First-principles data

Task: estimate the HSE06-D3(BJ)//r2SCAN+rVV10 result for the reaction O-H* + SiMe3(NMe2) → O-SiMe3* + HNMe2 (first ligand exchange) on Si(111), with one OH on each top Si atom (1.15 nm² surface cell) (remark: not checked against measurements).
Answer: adsorption energy before reaction (negative if bound) -0.74 eV, reaction energy (from the separated reactants to the separated products) -0.95 eV, reaction energy (from the separated reactants to the adsorbed products, before desorption) -1.33 eV and desorption energy of the gaseous product 0.38 eV

Q: What does ωB97M-V/SMD//B3LYP-D4 give for the wet-etch step in which H2PO4⁻(aq) cleaves the Zn-O bond of Zn(OH)(H2O)2-OZn(OH)(H2O)2 (a cluster standing in for IGZO, ITO or another oxide of In, Ga, Zn or Sn) (3 extra explicit H2O, [etchant] = 1 M, incoming ligand coordinates to the metal first) (remark: this method missed its lab check; the metal has fewer neighbors than in many solids, so may react far more easily than its film; the metal may hold too few waters; ωB97M-V's barriers on metals are below measured ones; forms with a further bridge, which can be much lower, were left out)?
A: The gas-phase electronic part of the Gibbs energy barrier at 25 °C is 19.5 kJ/mol, the continuum solvation part of the Gibbs energy barrier at 25 °C is 8.3 kJ/mol, the zero-point part of the Gibbs energy barrier at 25 °C is -1.8 kJ/mol, the thermal enthalpy part of the Gibbs energy barrier at 25 °C is -3.3 kJ/mol and the entropic (-TΔS) part of the Gibbs energy barrier at 25 °C is 5.9 kJ/mol.

Q: What does CCSD(T)//ωB97X-D3(BJ) give for the gas-phase ion-pair formation e⁻ + AlMe(iPr) → AlMe⁺ + iPr⁻ + e⁻ (remark: not checked against measurements)?
A: The thermochemical threshold energy at 0 K is 9.48 eV.

Task: estimate the DFT-r2SCAN result for an H atom (neighbours Ga at 1.56 Å (which has 3 O), Zn at 1.88 Å (3 O); nearest O at 2.67 and 2.69 Å; H at 2.16 Å) at an O vacancy holding two H (charge 0; as two H on metals; the missing O was bonded to 2 Ga and 1 Zn; nearest metals Ga at 1.9 Å, Zn at 1.9 Å, Ga at 2.2 Å, Ga at 2.8 Å and In at 3.6 Å) in amorphous phase of In-Ga-Zn-O with 2:1:1 cation stoichiometry (remark: such values missed their lab check, which had only other elements; a learned potential made the glass; includes a lasting rearrangement of the glass).
Answer: quadrupole coupling C_Q of ²H 0.079 MHz and field-gradient asymmetry η 0.28